First-principles data

Ca2FeNbO6 (space group Pmm2) / r²SCAN / density of states within about 0.2 eV of the Fermi level 0.100 states/eV per atom / spin polarisation near the Fermi level -53.15 % / largest spin moment on one atom 3.984 μB
ilmenite TiFeO3 (space group R-3) / r²SCAN / density of states within about 0.2 eV of the Fermi level 0.192 states/eV per atom / spin polarisation near the Fermi level -100 % / largest spin moment on one atom 3.712 μB; vs measured: ordered moment = 4 μB (ilmenite, for Fe)
C2Ge2HfSi3 (space group Pm) / LAK / density of states within about 0.2 eV of the Fermi level 0.057 states/eV per atom
GaN4Ti3 (space group Pm-3m), on the lattice of ScTi3N4 / rSCAN / density of states within about 0.2 eV of the Fermi level 0.450 states/eV per atom